Computed values

PBEsol predicts that YAgZnAl2 [I4mm] has a volume of 18.7 Å³ per atom.
r2SCAN gives MgK2ZnH4F2 [No. 139] a volume of 12.5 Å³ per atom.
PET-OMAD-S (machine-learned potential) predicts that K2Li2SeTe [No. 99] has a volume of 26.4 Å³ per atom.
r2SCAN predicts that Cu3Zr2TiN6 [C2/m] has a volume of 11.0 Å³ per atom.